Task: estimate the DFT (r2SCAN) result for tetragonal (P42/nmc) ZrO2 with Te on 12.5% of the cation sites (stress-free, one quasi-random Zr28Te4O64 cell) (remark: the same calculation in r2SCAN+rVV10 missed its lab check; the tetragonal cell has distorted in this method).
Answer: energy relative to the polar orthorhombic Pca2_1 phase 60.7 meV per formula unit